Simulation summary

## TlGaO2(OH)2 (space group No. 11)
an optimally tuned hybrid with spin-orbit coupling results
calculated band gap: 3.25 eV

## CuNbO4 (space group No. 109)
r²SCAN results
calculated band gap: 0.27 eV

## YSnNbO6 (space group No. 14)
r²SCAN results
calculated band gap: 3.45 eV

## Na2ZnSi2P4 (space group No. 115)
r2SCAN+rVV10 results
calculated band gap: 0.47 eV

## BaNd2Sc2O7 (space group P42/mnm)
HSE06 results
remark: 4f levels left out
calculated band gap: 5.16 eV

## SrLa3Al4O12 (space group No. 166)
r²SCAN results
calculated band gap: 0.00 eV

## KCa2La2Fe2TiSbO12 (space group No. 2)
r²SCAN results
calculated band gap: 1.03 eV

## PtAl3 (space group No. 63)
r²SCAN results
calculated band gap: 0.00 eV